First-principles data

| formula | system | theory | remark | result |
|---|---|---|---|---|
| N_O + H near the interface of amorphous HfO₂ on amorphous In₃GaZn₂O₈ | within non-crystalline In₃GaZn₂O₈, 0.5 Å from interface no. 1 | TASK | one site in one model; the glass itself may hold the carrier; the passivant doesn't stay bonded at the defect; includes a wider rearrangement of the stack; the same calculation in HSE06 missed its lab check | (+6/0) charge transition level above the VBM of amorphous In₃GaZn₂O₈ 0.42 eV |
| N-decorated O vacancy near the interface of amorphous Al₂O₃ on amorphous In₃GaZn₂O₈ | within non-crystalline In₃GaZn₂O₈, 6.7 Å from interface no. 2 | HSE06 | one site in one model; a metastable level; the glass itself may hold the carrier; the defect moves or rebonds away from this site; includes a wider rearrangement of the stack; this method missed its lab check | (+3/+2) charge transition level above the VBM of amorphous In₃GaZn₂O₈ 1.34 eV |